DFT results

* amorphous InGaZnO4 (cooled at 270 K/ps), O atom (neighbours Zn at 1.92 Å (which has 4 O), Zn at 2.08 Å (4 O), In at 2.16 Å (5 O), In at 2.28 Å (5 O); 3.24 Å from the defect) at an O vacancy (charge +2; the missing O was bonded to 1 In, 1 Ga and 1 Zn; nearest metals In at 2.6 Å, Zn at 2.7 Å, Zn at 2.8 Å, Ga at 2.9 Å and In at 3.1 Å): DFT-r2SCAN (remark: such values missed their lab check; a learned potential made the glass; includes a lasting rearrangement of the glass; the sign means little, as η is near 1) quadrupole coupling C_Q of ¹⁷O 2.31 MHz, field-gradient asymmetry η 0.89